Q: What does GGA-PBE give for the (001) surface of Ni3Al4 (C2/m) (13.7 Å film)?
A: The average nearest-neighbor distance ⟨d_NN⟩ is 2.402 Å, the geometric slab thickness excluding atomic radii is 12.05 Å and the shortest interatomic distance is 2.353 Å.